PET-OMAD, anharmonic (SCPH), static frequency at 300 K (on a structure that the potential relaxed and DFT didn't) gives BaSn4Te5 in #71 (temperature: 300) a static frequency of the lowest optical mode at Γ at 300 K by SCPH in a learned potential of 13 cm⁻¹.
PET-OMAD, anharmonic (SCPH), static frequency at 300 K, on a structure that the potential relaxed and DFT didn't predicts that Y2O2Se in #164 (temperature: 300) has a static frequency of the lowest optical mode at Γ at 300 K by SCPH in a learned potential of 134 cm⁻¹.
PET-OMAD, anharmonic (SCPH), static frequency at 300 K, on a structure that the potential relaxed and DFT didn't gives Li2TlPb in #225 (temperature: 300) a static frequency of the lowest optical mode at Γ at 300 K by SCPH in a learned potential of 55 cm⁻¹.
PET-MAD, anharmonic (SCPH), static frequency at 300 K, on a structure that the potential relaxed and DFT didn't gives Na2Li2Cu2Se3 in #119 (temperature: 300) a static frequency of the lowest optical mode at Γ at 300 K by SCPH in a learned potential of 56 cm⁻¹.